When bond scission in a free GeF(OH)3 molecule to form GeF(OH)2 and OH is calculated with B2GP-PLYP-D3(BJ)//ωB97X-D3(BJ) (remark: not checked against measurements), the BDE at 0 K is 4.45 eV.

When the RhHF + H channel of gas-phase RhH2F dissociation is calculated with PBE0-D3(BJ)//ωB97X-D3(BJ) (remark: not checked against measurements; a species has a lower, rearranged form), the BDE at 0 K is 2.65 eV.

We ran r²SCAN-D4//ωB97X-D3(BJ) on the gas-phase dissociation MoOCl(NEt2) → MoOCl + NEt2 (remark: not checked against measurements; a ground state's spin is unsure) and found that its BDE at 0 K is 3.27 eV.

When the gas-phase dissociation ZnCl2(NH3) → ZnCl2 + NH3 is calculated with PBE0-D3(BJ)//ωB97X-D3(BJ) (remark: not checked against measurements), the BDE at 0 K is 0.86 eV.

When Ir(OAc)(g) dissociating to Ir(g) and OAc(g) is calculated with B2GP-PLYP-D3(BJ)//ωB97X-D3(BJ) (remark: not checked against measurements; a ground state's spin is unsure), the BDE at 0 K is 3.06 eV.

We ran PBE0-D3(BJ)//ωB97X-D3(BJ) on the gas-phase dissociation SnCl3(dmae) → SnCl2(dmae) + Cl (dmae: 2-dimethylaminoethoxo) (remark: not checked against measurements) and found that its BDE at 0 K is 3.53 eV.

We ran B2GP-PLYP-D3(BJ)//ωB97X-D3(BJ) on the gas-phase dissociation Mo(iPr)F5 → MoF5 + iPr (remark: not checked against measurements) and found that its BDE at 0 K is 1.14 eV.

When the ZrBr + O channel of gas-phase ZrOBr dissociation is calculated with PBE0-D3(BJ)//ωB97X-D3(BJ) (remark: not checked against measurements; a ground state's spin is unsure), the BDE at 0 K is 7.63 eV.

We ran CCSD(T)//ωB97X-D3(BJ) on the gas-phase dissociation GaEt2 → GaEt + C2H5 (remark: not checked against measurements) and found that its BDE at 0 K is 1.23 eV.

We ran PBE0-D3(BJ)//ωB97X-D3(BJ) on the gas-phase dissociation GeCl2(SMe2) → GeCl2 + Me2S (remark: not checked against measurements) and found that its BDE at 0 K is 0.90 eV.

When the gas-phase dissociation RuFCl → RuF + Cl is calculated with B2GP-PLYP-D3(BJ)//ωB97X-D3(BJ) (remark: not checked against measurements), the BDE at 0 K is 4.23 eV.

We ran B2GP-PLYP-D3(BJ)//ωB97X-D3(BJ) on the TaH + Cl channel of gas-phase TaHCl dissociation (remark: not checked against measurements; includes a large, rough spin-orbit shift; a ground state's spin is unsure) and found that its BDE at 0 K is 4.82 eV.

We ran B2GP-PLYP-D3(BJ)//ωB97X-D3(BJ) on the gas-phase dissociation InCl2(OEt) → InCl(OEt) + Cl (remark: not checked against measurements) and found that its BDE at 0 K is 3.65 eV.

When bond scission in a free Co(SiH3)(CO)4 molecule to form Co(CO)4 and SiH3 is calculated with r²SCAN-D4//ωB97X-D3(BJ) (remark: not checked against measurements; the double hybrid and the other functionals disagree), the BDE at 0 K is 2.50 eV.

When the gas-phase dissociation MgEt(OH) → Mg(OH) + C2H5 is calculated with B2GP-PLYP-D3(BJ)//ωB97X-D3(BJ) (remark: not checked against measurements), the BDE at 0 K is 2.34 eV.

When the gas-phase dissociation GaMePh → GaPh + CH3 is calculated with ωB97M-V//ωB97X-D3(BJ) (remark: not checked against measurements), the BDE at 0 K is 1.37 eV.